Simulation summary

r²SCAN gives Bi2Rh2La (P21/m) a reflectivity (450 nm) of 41 %, a reflectivity (550 nm) of 44 %, a reflectivity (633 nm) of 47 % and a reflectivity (650 nm) of 47 %.
r²SCAN predicts that In5Zn3 (Cmmm) has a reflectivity (450 nm) of 91 %, a reflectivity (550 nm) of 91 %, a reflectivity (633 nm) of 90 % and a reflectivity (650 nm) of 90 %.
r²SCAN predicts that Au3CuPd4 (I4/mmm) has a reflectivity (450 nm) of 52 %, a reflectivity (550 nm) of 58 %, a reflectivity (633 nm) of 63 % and a reflectivity (650 nm) of 63 %.
r²SCAN gives Zn2PtPd8 (C2/m) a reflectivity (450 nm) of 62 %, a reflectivity (550 nm) of 66 %, a reflectivity (633 nm) of 68 % and a reflectivity (650 nm) of 69 %.
r²SCAN gives Ga4BaGe3 (P4/mmm) a reflectivity (450 nm) of 64 %, a reflectivity (550 nm) of 61 %, a reflectivity (633 nm) of 65 % and a reflectivity (650 nm) of 66 %.
r2SCAN+rVV10 predicts that ZrCaSb (I4/mmm) has a reflectivity (450 nm) of 35 %, a reflectivity (550 nm) of 35 %, a reflectivity (633 nm) of 36 % and a reflectivity (650 nm) of 36 %.
r²SCAN predicts that ThMgGe2 (I4/mmm) has a reflectivity (450 nm) of 57 %, a reflectivity (550 nm) of 50 %, a reflectivity (633 nm) of 50 % and a reflectivity (650 nm) of 51 %.
r²SCAN gives Zn2Pt2La3Ge4 (Immm) a reflectivity (450 nm) of 49 %, a reflectivity (550 nm) of 49 %, a reflectivity (633 nm) of 45 % and a reflectivity (650 nm) of 44 %.
r²SCAN gives Zn2YbP2 (P-3m1) a reflectivity (450 nm) of 39 %, a reflectivity (550 nm) of 32 %, a reflectivity (633 nm) of 32 % and a reflectivity (650 nm) of 32 %.
r²SCAN predicts that ZnAgSrSi2 (I-4m2) has a reflectivity (450 nm) of 45 %, a reflectivity (550 nm) of 44 %, a reflectivity (633 nm) of 43 % and a reflectivity (650 nm) of 43 %.
r2SCAN+rVV10 predicts that TaTiTe4 (P2/m) has a reflectivity (450 nm) of 31 %, a reflectivity (550 nm) of 29 %, a reflectivity (633 nm) of 31 % and a reflectivity (650 nm) of 34 %.
r²SCAN predicts that AlAu (Pnma) has a reflectivity (450 nm) of 64 %, a reflectivity (550 nm) of 62 %, a reflectivity (633 nm) of 66 % and a reflectivity (650 nm) of 67 %.
r²SCAN predicts that Ru6V7B8 (P6/m) has a reflectivity (450 nm) of 59 %, a reflectivity (550 nm) of 59 %, a reflectivity (633 nm) of 60 % and a reflectivity (650 nm) of 60 %.
r²SCAN predicts that Ca3Ga3Ge2 (Cmcm) has a reflectivity (450 nm) of 51 %, a reflectivity (550 nm) of 51 %, a reflectivity (633 nm) of 46 % and a reflectivity (650 nm) of 46 %.
r²SCAN predicts that NbV2 (Fd-3m) has a reflectivity (450 nm) of 63 %, a reflectivity (550 nm) of 65 %, a reflectivity (633 nm) of 65 % and a reflectivity (650 nm) of 65 %.
r²SCAN gives Mn3NbB2 (P6/mmm) a reflectivity (450 nm) of 51 %, a reflectivity (550 nm) of 50 %, a reflectivity (633 nm) of 57 % and a reflectivity (650 nm) of 57 %.